{"formula": "Pt4Pd2Y2Si", "sg": "C2/m, monoclinic", "xc": "PET-MAD-S 1.6 (machine-learned potential)", "remark": "doubtful: the cell and its end members may not have kept one structure", "ΔH_mix relative to Y2Pt6Si (R-3m) and Y2Pd6Si (R-3m) [meV per atom]": -18.89}
{"formula": "PtPd5Y2Si", "sg": "Cm, monoclinic", "xc": "PET-MAD-S 1.6 (machine-learned potential)", "remark": "doubtful: the cell and its end members may not have kept one structure", "ΔH_mix relative to Y2Pt6Si (R-3m) and Y2Pd6Si (R-3m) [meV per atom]": -9.812}
{"formula": "Pt3Pd3Y2Si", "sg": "P1, triclinic", "xc": "DFT-PBEsol", "remark": "doubtful: the cell and its end members may not have kept one structure", "ΔH_mix relative to Y2Pt6Si (R-3m) and Y2Pd6Si (R-3m) [meV per atom]": -13.91}